Simulation summary

## Zn2SeTe (P3m1), +2% biaxial strain in the (0001) plane
PBEsol+D3 results
lowest Γ-point phonon frequency excluding acoustic modes (imaginary reported as negative): 38.91 1/cm

## Pd2Co3Si10 (R-3m)
PET-OMat-S (machine-learned potential) results
lowest Γ-point phonon frequency excluding acoustic modes (imaginary reported as negative): 44.38 1/cm